Calculations on Sr2GaP2O8F2 in P21/c (+1.5% biaxial strain in the (001) plane) with HSE yield an atomic volume of 13.2 Å³ per atom.
Calculations on La2Rh3Zn in R-3m with r²SCAN yield an a-axis length of 5.735 Å, a unit cell dimension c of 11.95 Å, a mass per unit volume of 9.540 g/cm^3 and a nearest-neighbor distance averaged over all atoms of 2.691 Å.